crystal, symmetry, system, functional, volume [Å³ per atom]
Al2PAs, R3m, +1.5% uniaxial strain along [0001], PET-MAD-S 1.6+D3(BJ) (machine-learned potential), 21.6